First-principles data

Ga5RhCo4 (No. 123) was studied in r²SCAN, where its minimum cobalt–gallium bond distance d_min equals 2.47 Å and its minimum rhodium–gallium bond distance d_min equals 2.58 Å.

Sc4Rh12P (Im-3m) was studied in r²SCAN, where its minimum rhodium–phosphorus bond distance d_min equals 2.19 Å, its closest Rh–Rh contact distance equals 2.69 Å and its minimum scandium–rhodium bond distance d_min equals 2.82 Å.

Within r²SCAN, Fe2TeS3 (No. 6) is found to have a minimum iron–sulfur bond distance d_min of 2.26 Å and a minimum tellurium–sulfur bond distance d_min of 2.46 Å.

Ag3TeSe2 (C2/m) was studied in r²SCAN+rVV10, where its minimum silver–selenium bond distance d_min equals 2.56 Å and its minimum tellurium–selenium bond distance d_min equals 2.62 Å.

Within r²SCAN, InZnRhTi (No. 216) is found to have a minimum rhodium–indium bond distance d_min of 2.74 Å, a minimum titanium–rhodium bond distance d_min of 2.74 Å and a minimum titanium–zinc bond distance d_min of 2.74 Å.

ZnCu2PtTi (No. 11) was studied in r²SCAN, where its closest Cu–Cu contact distance equals 2.56 Å, its minimum titanium–copper bond distance d_min equals 2.59 Å and its minimum platinum–zinc bond distance d_min equals 2.61 Å.

Within r²SCAN+rVV10, RhLaSb (No. 194) is found to have a minimum rhodium–antimony bond distance d_min of 2.60 Å and a minimum lanthanum–rhodium bond distance d_min of 3.35 Å.

UMnBa2Te6 (No. 87) was studied in r²SCAN+rVV10, where its minimum manganese–tellurium bond distance d_min equals 2.69 Å, its minimum uranium–tellurium bond distance d_min equals 2.94 Å and its minimum barium–tellurium bond distance d_min equals 3.53 Å.

Within r²SCAN, InAu2Pd6 (No. 12) is found to have a minimum palladium–gold bond distance d_min of 2.75 Å, a closest Pd–Pd contact distance of 2.75 Å and a minimum palladium–indium bond distance d_min of 2.78 Å.

Within r²SCAN, PdThP2 (No. 119) is found to have a closest P–P contact distance of 2.23 Å, a minimum palladium–phosphorus bond distance d_min of 2.40 Å and a minimum thorium–phosphorus bond distance d_min of 3.08 Å.

Pd7B3 (No. 186) was studied in r²SCAN, where its minimum palladium–boron bond distance d_min equals 2.11 Å.

Within r²SCAN, Cu2PrSi2 (No. 139) is found to have a minimum copper–silicon bond distance d_min of 2.41 Å and a minimum praseodymium–silicon bond distance d_min of 3.14 Å.